Simulation summary

BaCaMo4O8 in Amm2, +3.6% uniaxial strain along [001], other dimensions held; DFT (r2SCAN); ⟨d_NN⟩: 2.135 Å; minimum distance from Ca to its nearest neighbors: 2.398 Å; longest Ca–X distance (X = first-shell neighbor): 2.639 Å
Ca2Sn in Fm-3m, on the lattice of Ca2Ge; DFT (r2SCAN); ⟨d_NN⟩: 3.106 Å; average nearest-neighbor distance at the 8-coordinate Sn site: 3.106 Å
W3Mo5 in Im-3m, on the lattice of Nb3Mo5; DFT (r2SCAN); ⟨d_NN⟩: 2.773 Å; average nearest-neighbor distance at the 8-coordinate W site: 2.773 Å
ZnCN2 in R-3m, -2.4% biaxial strain in the (11-20) plane, other dimensions held; DFT-PBEsol; ⟨d_NN⟩: 1.444 Å; minimum distance from C to its nearest neighbors: 1.226 Å; longest C–X distance (X = first-shell neighbor): 1.226 Å
zinc-blende GaN, -2.4% biaxial strain in the (001) plane, other dimensions held; DFT (r2SCAN); ⟨d_NN⟩: 1.920 Å; minimum distance from Ga to its nearest neighbors: 1.920 Å; longest Ga–X distance (X = first-shell neighbor): 1.920 Å
Ca2CuO2Br in R-3m, on the lattice of Ca2CuO2Cl; DFT (r2SCAN); ⟨d_NN⟩: 2.147 Å; average nearest-neighbor distance at the 6-coordinate Br site: 3.022 Å
TiTaGaC in P-3m1, on the lattice of HfTaGaC; DFT (r2SCAN); ⟨d_NN⟩: 2.366 Å; average nearest-neighbor distance at the 3-coordinate Ti site: 2.165 Å
HfCuGa2 in P4/mmm, on the lattice of TaCuGa2; DFT (r2SCAN); ⟨d_NN⟩: 2.724 Å; average nearest-neighbor distance at the 12-coordinate Hf site: 2.742 Å
NaSe in P-1, on the lattice of NaS; hybrid DFT (HSE06); ⟨d_NN⟩: 2.587 Å; avg. 1NN shell distance (Se site): 2.400 Å
KBa2BiO in P4/mmm, on the lattice of KBa2SbO; hybrid DFT (HSE06); ⟨d_NN⟩: 2.888 Å; average nearest-neighbor distance at the 12-coordinate Bi site: 3.786 Å
InAl3P3As in Pmm2, on the lattice of GaAl3P3As; DFT (r2SCAN); ⟨d_NN⟩: 2.363 Å; average nearest-neighbor distance at the 4-coordinate In site: 2.483 Å
zinc-blende BeSe in F-43m, +1% biaxial strain in the (001) plane, other dimensions held; DFT (r2SCAN); ⟨d_NN⟩: 2.250 Å; minimum distance from Be to its nearest neighbors: 2.250 Å; longest Be–X distance (X = first-shell neighbor): 2.250 Å
Ta2Ti3Ge in R-3m, on the lattice of Ta2V3Ge; DFT (r2SCAN); ⟨d_NN⟩: 2.631 Å; average nearest-neighbor distance at the 6-coordinate Ti site: 2.502 Å
ZnTe in P6422, -2.4% uniaxial strain along [1-100], other dimensions held; DFT (r2SCAN); ⟨d_NN⟩: 2.664 Å; minimum distance from Zn to its nearest neighbors: 2.662 Å; longest Zn–X distance (X = first-shell neighbor): 2.681 Å
Ti2TaNb3 in P3m1, on the lattice of Ti2TaW3; DFT (r2SCAN); ⟨d_NN⟩: 2.728 Å; avg. 1NN shell distance (Nb site): 2.850 Å
MgHgSn2As3P in P1, +2.25% biaxial strain in the (001) plane, other dimensions held; DFT (r2SCAN); ⟨d_NN⟩: 2.606 Å; minimum distance from Mg to its nearest neighbors: 2.591 Å; longest Mg–X distance (X = first-shell neighbor): 2.676 Å